Relaxed structures from a DFT study of C on O's site next to La on Hf's site in HfZrO4 (Pc); polar orthorhombic phase, Hf and Zr in alternate (001) planes, at a 4-fold site of O

They can include metastable forms, forms that only their symmetry keeps from distorting, and reference structures, such as a clean host or a free molecule. Many lattices were held, and may come from another functional. Learned potentials proposed many of the starting structures, and made any amorphous part.

A supercell with the defect (1 C, 15 Hf, 1 La, 63 O and 16 Zr atoms, charge +1), relaxed in r2SCAN:
96
Lattice="10.5309 0 -0.0159 -0.0154 5.0511 10.1562 5.2654 -10.1022 -0.008" pbc="T T T"
Hf 10.732 -8.973 0.027
Hf 5.437 -8.939 0.023
Hf 13.384 -6.207 0.014
Hf 5.435 -3.864 -0.009
Hf 8.079 -1.184 0.035
Hf 2.85 -1.108 0.04
Hf 10.824 -3.761 0.062
O 9.303 -4.84 1.044
O 6.682 -5.239 1.214
O 11.963 -5.232 1.3
O 4.053 -4.843 1.263
O 1.41 -0.174 1.26
O 6.698 -0.179 1.267
O 4.065 0.209 1.277
O 9.322 0.193 1.292
O 5.949 -7.925 1.781
O 11.227 -7.941 1.813
O 8.553 -7.178 1.804
O 13.84 -7.235 1.75
O 5.944 -2.88 1.795
O 8.58 -2.174 1.822
O 11.195 -2.889 1.885
O 3.313 -2.126 1.854
Zr 5.099 -6.229 2.517
Zr 10.358 -6.218 2.453
Zr 7.728 -3.889 2.46
Zr 13.02 -3.849 2.544
Zr 5.085 -1.193 2.551
Zr 10.355 -1.168 2.602
Zr 2.439 1.208 2.588
Zr 7.728 1.196 2.558
O 9.137 -4.84 3.708
O 11.767 -5.269 3.786
O 6.486 -5.221 3.78
O 3.858 -4.784 3.817
O 1.287 -0.288 3.816
O 6.425 -0.188 3.802
O 8.96 0.057 3.824
O 3.85 0.215 3.83
O 14.973 -7.136 4.194
O 7.201 -7.849 4.319
O 9.817 -7.186 4.323
O 7.141 -2.902 4.322
O 12.44 -2.891 4.387
O 4.547 -2.172 4.385
O 9.755 -2.194 4.435
O 7.16 2.15 4.392
Hf 8.068 -6.194 5.012
Hf 13.318 -6.222 5.002
Hf 10.705 -3.893 5.003
Hf 7.897 -1.228 5.017
Hf 5.365 1.189 5.037
Hf 5.403 -3.908 5.052
Hf 2.798 -1.166 5.084
La 10.53 1.149 5.301
O 6.636 -5.266 6.32
O 11.923 -5.332 6.324
O 14.549 -4.914 6.321
O 9.245 -4.745 6.298
O 6.556 -0.193 6.284
O 4.035 0.208 6.354
O 12.09 -0.278 6.512
O 11.251 -3.033 6.837
O 6.015 -2.871 6.838
O 8.704 2.709 6.75
O 3.358 -2.236 6.885
O 5.863 2.197 6.881
O 3.321 2.953 6.86
O 8.591 -1.85 7.032
C 9.088 -0.449 7.05
O 0.777 2.174 7.274
Zr 10.329 -6.159 7.586
Zr 15.625 -6.23 7.643
Zr 13.027 -3.951 7.563
Zr 7.684 -3.888 7.608
Zr 5.067 -1.198 7.595
Zr 7.529 1.233 7.569
Zr 2.565 1.234 7.684
Zr 10.807 -1.43 7.894
O 9.089 0.005 8.478
O 6.527 -5.222 8.867
O 11.785 -5.242 8.893
O 14.391 -4.879 8.905
O 9.147 -4.806 8.88
O 6.465 -0.196 8.875
O 3.901 0.183 8.916
O 11.852 -0.095 9.025
O 12.345 -2.745 9.28
O 7.156 -2.874 9.409
O 4.522 -2.213 9.437
O 4.558 2.897 9.421
O 7.19 2.168 9.454
O 9.796 2.866 9.474
O 9.81 -2.199 9.583
O 2.018 2.212 9.621
Hf 8.022 -1.205 10.118

A supercell with the defect (1 C, 15 Hf, 1 La, 63 O and 16 Zr atoms, charge +1), relaxed in HSE06:
96
Lattice="10.5309 0 -0.0159 -0.0154 5.0511 10.1562 5.2654 -10.1022 -0.008" pbc="T T T"
Hf 10.732 -8.968 0.035
Hf 5.436 -8.932 0.033
Hf 13.384 -6.205 0.023
Hf 5.437 -3.862 -0.004
Hf 8.08 -1.193 0.042
Hf 10.837 -3.745 0.093
Hf 2.854 -1.112 0.05
O 9.327 -4.86 1.044
O 6.701 -5.225 1.221
O 11.985 -5.214 1.319
O 4.07 -4.855 1.274
O 1.431 -0.155 1.264
O 6.718 -0.165 1.271
O 4.087 0.193 1.283
O 9.34 0.18 1.302
O 13.855 -7.252 1.733
O 5.965 -7.905 1.769
O 11.244 -7.921 1.794
O 8.572 -7.196 1.79
O 5.96 -2.861 1.778
O 8.6 -2.194 1.806
O 3.331 -2.145 1.84
O 11.221 -2.866 1.885
Zr 5.098 -6.234 2.531
Zr 10.362 -6.219 2.466
Zr 7.722 -3.883 2.472
Zr 13.03 -3.846 2.567
Zr 5.087 -1.199 2.56
Zr 10.353 -1.168 2.616
Zr 2.44 1.213 2.597
Zr 7.729 1.203 2.563
O 9.123 -4.852 3.708
O 11.755 -5.257 3.799
O 6.471 -5.21 3.785
O 3.848 -4.796 3.832
O 1.277 -0.277 3.821
O 6.414 -0.178 3.802
O 8.952 0.053 3.827
O 3.839 0.207 3.835
O 14.951 -7.154 4.179
O 7.189 -7.833 4.3
O 9.806 -7.198 4.306
O 7.126 -2.888 4.305
O 12.432 -2.879 4.379
O 4.534 -2.182 4.368
O 9.744 -2.207 4.411
O 7.145 2.16 4.373
Hf 8.067 -6.199 5.019
Hf 13.315 -6.232 5.017
Hf 10.704 -3.884 5.016
Hf 7.889 -1.224 5.018
Hf 5.359 1.191 5.045
Hf 5.4 -3.904 5.065
Hf 2.796 -1.166 5.096
La 10.528 1.148 5.309
O 6.648 -5.251 6.325
O 11.932 -5.319 6.338
O 14.556 -4.927 6.335
O 9.256 -4.754 6.308
O 6.555 -0.187 6.287
O 4.041 0.2 6.363
O 12.096 -0.263 6.523
O 8.711 2.689 6.742
O 11.265 -3.01 6.829
O 6.023 -2.861 6.831
O 3.34 2.937 6.844
O 3.371 -2.247 6.872
O 5.883 2.209 6.868
O 8.592 -1.864 7.001
C 9.085 -0.479 7.037
O 0.797 2.201 7.241
Zr 10.33 -6.165 7.594
Zr 7.681 -3.892 7.617
Zr 13.023 -3.946 7.573
Zr 5.065 -1.203 7.604
Zr 7.527 1.223 7.568
Zr 15.624 -6.234 7.654
Zr 2.56 1.24 7.692
Zr 10.807 -1.421 7.904
O 9.065 -0.034 8.445
O 6.509 -5.207 8.868
O 11.77 -5.225 8.897
O 14.375 -4.892 8.911
O 9.131 -4.824 8.882
O 6.452 -0.185 8.877
O 3.888 0.177 8.921
O 11.835 -0.082 9.038
O 12.339 -2.726 9.263
O 7.148 -2.862 9.394
O 4.514 -2.221 9.424
O 7.185 2.177 9.433
O 4.554 2.884 9.405
O 9.793 2.848 9.459
O 9.8 -2.218 9.558
O 2.01 2.229 9.598
Hf 8.026 -1.215 10.13

A supercell with the defect (1 C, 15 Hf, 1 La, 63 O and 16 Zr atoms, charge +1), relaxed in PBEsol:
96
Lattice="10.5309 0 -0.0159 -0.0154 5.0511 10.1562 5.2654 -10.1022 -0.008" pbc="T T T"
Hf 10.734 -8.974 0.028
Hf 5.439 -8.939 0.02
Hf 13.387 -6.205 0.017
Hf 8.08 -1.186 0.031
Hf 2.853 -1.101 0.039
Hf 10.834 -3.747 0.079
O 9.308 -4.843 1.046
O 6.685 -5.236 1.222
O 11.969 -5.227 1.312
O 4.058 -4.843 1.273
O 1.411 -0.17 1.27
O 6.7 -0.178 1.273
O 4.067 0.21 1.287
O 9.321 0.195 1.296
O 5.955 -7.917 1.774
O 11.235 -7.935 1.808
O 8.556 -7.182 1.804
O 13.846 -7.237 1.752
O 5.953 -2.872 1.791
O 8.591 -2.18 1.814
O 3.32 -2.133 1.847
O 11.209 -2.878 1.891
Zr 5.099 -6.23 2.521
Zr 10.355 -6.216 2.45
Zr 7.727 -3.888 2.461
Zr 5.081 -1.193 2.549
Zr 13.025 -3.852 2.55
Zr 10.349 -1.159 2.604
Zr 2.432 1.21 2.593
Zr 7.728 1.196 2.554
O 9.135 -4.842 3.709
O 11.765 -5.272 3.791
O 6.485 -5.221 3.785
O 3.858 -4.79 3.824
O 1.28 -0.284 3.826
O 6.424 -0.187 3.803
O 8.964 0.062 3.822
O 3.845 0.213 3.834
O 14.977 -7.144 4.196
O 7.193 -7.852 4.316
O 9.814 -7.188 4.311
O 7.141 -2.904 4.316
O 12.443 -2.893 4.385
O 4.543 -2.172 4.377
O 9.752 -2.196 4.419
O 7.16 2.145 4.387
Hf 8.068 -6.197 5.01
Hf 13.322 -6.227 5.004
Hf 10.706 -3.893 5.001
Hf 7.899 -1.222 5.012
Hf 5.364 1.189 5.034
Hf 5.405 -3.906 5.054
Hf 2.795 -1.163 5.087
La 10.528 1.142 5.313
O 6.639 -5.262 6.327
O 11.924 -5.329 6.332
O 14.547 -4.917 6.328
O 9.249 -4.749 6.305
O 6.55 -0.198 6.29
O 4.034 0.209 6.362
O 12.088 -0.269 6.525
O 8.712 2.698 6.748
O 11.255 -3.022 6.831
O 6.009 -2.871 6.84
O 3.359 -2.236 6.884
O 5.869 2.202 6.873
O 3.33 2.948 6.854
O 8.586 -1.87 7.023
C 9.077 -0.482 7.033
O 0.788 2.187 7.259
Zr 10.327 -6.156 7.585
Zr 15.623 -6.226 7.641
Zr 13.021 -3.95 7.56
Zr 7.682 -3.886 7.604
Zr 5.06 -1.196 7.595
Zr 7.523 1.227 7.558
Zr 2.562 1.236 7.686
Zr 10.809 -1.428 7.909
O 9.083 -0.02 8.447
O 6.526 -5.22 8.87
O 11.786 -5.238 8.895
O 14.388 -4.877 8.907
O 9.147 -4.803 8.883
O 6.462 -0.195 8.878
O 3.899 0.185 8.922
O 11.85 -0.088 9.037
O 12.341 -2.738 9.269
O 7.157 -2.874 9.403
O 4.52 -2.211 9.433
O 7.194 2.165 9.442
O 4.562 2.902 9.415
O 9.798 2.866 9.465
O 9.81 -2.196 9.586
O 2.023 2.217 9.611
Hf 8.02 -1.206 10.121
Hf 5.423 1.19 10.146

A supercell with the defect (1 C, 15 Hf, 1 La, 63 O and 16 Zr atoms, charge +1), relaxed in RPBE:
96
Lattice="10.5309 0 -0.0159 -0.0154 5.0511 10.1562 5.2654 -10.1022 -0.008" pbc="T T T"
Hf 10.731 -8.971 0.019
Hf 5.438 -8.943 0.015
Hf 13.384 -6.213 0.004
Hf 10.811 -3.775 0.028
Hf 8.076 -1.181 0.028
Hf 2.848 -1.109 0.032
O 9.279 -4.822 1.046
O 6.663 -5.251 1.213
O 11.937 -5.251 1.28
O 4.034 -4.831 1.256
O 1.389 -0.192 1.262
O 6.678 -0.191 1.264
O 4.043 0.225 1.277
O 9.303 0.208 1.29
O 11.213 -7.959 1.842
O 5.935 -7.936 1.799
O 8.534 -7.167 1.826
O 13.825 -7.222 1.778
O 5.931 -2.892 1.818
O 8.563 -2.157 1.845
O 11.172 -2.906 1.887
O 3.298 -2.114 1.876
Zr 10.349 -6.218 2.436
Zr 7.727 -3.892 2.449
Zr 5.093 -6.224 2.509
Zr 13.006 -3.856 2.517
Zr 5.081 -1.188 2.541
Zr 10.353 -1.168 2.59
Zr 2.429 1.202 2.583
Zr 7.724 1.186 2.552
O 9.146 -4.829 3.698
O 11.776 -5.288 3.764
O 6.499 -5.235 3.771
O 3.864 -4.768 3.796
O 1.284 -0.294 3.811
O 6.436 -0.204 3.796
O 8.974 0.071 3.823
O 3.856 0.224 3.819
O 15.017 -7.112 4.224
O 7.215 -7.884 4.349
O 9.835 -7.166 4.34
O 7.171 -2.924 4.345
O 12.454 -2.911 4.389
O 4.568 -2.153 4.401
O 7.188 2.127 4.412
O 9.778 -2.174 4.453
Hf 8.064 -6.2 5.003
Hf 13.324 -6.218 4.987
Hf 5.406 -3.908 5.04
Hf 10.704 -3.903 4.984
Hf 7.912 -1.228 5.02
Hf 5.369 1.19 5.028
Hf 2.795 -1.168 5.07
La 10.525 1.143 5.301
O 6.618 -5.284 6.32
O 11.91 -5.349 6.312
O 14.539 -4.9 6.313
O 9.228 -4.733 6.293
O 6.553 -0.2 6.286
O 4.022 0.217 6.346
O 12.07 -0.287 6.495
O 11.237 -3.057 6.846
O 8.697 2.723 6.767
O 6.014 -2.876 6.855
O 3.346 -2.227 6.904
O 5.843 2.189 6.901
O 3.301 2.967 6.886
O 8.609 -1.831 7.064
C 9.091 -0.416 7.06
O 11.284 2.15 7.283
Zr 10.323 -6.152 7.576
Zr 15.619 -6.229 7.63
Zr 13.023 -3.959 7.552
Zr 7.679 -3.9 7.599
Zr 5.064 -1.192 7.583
Zr 7.525 1.241 7.563
Zr 2.557 1.226 7.669
Zr 10.8 -1.437 7.869
O 9.109 0.055 8.49
O 11.796 -5.26 8.882
O 6.539 -5.241 8.86
O 14.4 -4.863 8.893
O 9.159 -4.784 8.871
O 6.473 -0.21 8.867
O 3.909 0.196 8.902
O 11.864 -0.112 9.003
O 12.36 -2.772 9.294
O 7.175 -2.896 9.422
O 4.54 -2.196 9.449
O 4.577 2.925 9.441
O 7.209 2.147 9.471
O 9.809 2.894 9.488
O 9.833 -2.163 9.606
O 2.038 2.183 9.64
Hf 8.015 -1.2 10.11
Hf 5.417 1.19 10.14
